First-principles data

- indium(I) iodide(001) slab in Cmcm, 11.7 Å thick layer: PET-OMat-S (machine-learned potential) surface formation energy 0.1 J m-2
- Ni2Cu3(001) slab in Immm, 12.4 Å thick layer: vdW-DF-C09 surface formation energy 2.5 J m-2